DFT results

r2SCAN+rVV10 gives FeSnSe3 (space group P-1) a density of 5.33 g/cm³, an energy above competing phases of 34 meV/atom, a cohesive energy of 3.69 eV/atom and a states at Fermi level of 0.14 per eV per atom.

r²SCAN gives YW4B (space group P21/m) a density of 13.96 g/cm³, an energy above competing phases of 35 meV/atom, a cohesive energy of 7.16 eV/atom and a states at Fermi level of 0.38 per eV per atom.

r²SCAN predicts that Zr$_{4}$PtSi$_{4}$ (space group C2/m, no. 12) has a density of 7.12 g/cm³, an energy above competing phases of 32 meV/atom, a cohesive energy of 6.27 eV/atom and a states at Fermi level of 0.36 per eV per atom.

r2SCAN+rVV10 gives RuAu$_{3}$P$_{3}$ (space group Pm, no. 6) a density of 11.39 g/cm³, an energy above competing phases of 84 meV/atom, a cohesive energy of 4.38 eV/atom and a states at Fermi level of 0.21 per eV per atom.

r²SCAN predicts that SrTi$_{2}$Si$_{2}$ (space group I4/mmm, no. 139) has a density of 3.79 g/cm³, a cohesive energy of 4.60 eV/atom and a states at Fermi level of 0.443 per eV per atom.

r²SCAN gives AgAl$_{2}$O$_{4}$ (space group Pnnm, no. 58) a density of 3.76 g/cm³, an energy above competing phases of 214 meV/atom and a cohesive energy of 5.27 eV/atom.

r2SCAN+rVV10 gives Si3As2S3 (space group P42/mnm) a density of 2.29 g/cm³, an energy above competing phases of 72 meV/atom and a cohesive energy of 4.12 eV/atom.

r²SCAN gives Nb3CrSb8 (space group Pm) a density of 7.93 g/cm³, an energy above competing phases of 64 meV/atom, a cohesive energy of 3.80 eV/atom and a states at Fermi level of 0.18 per eV per atom.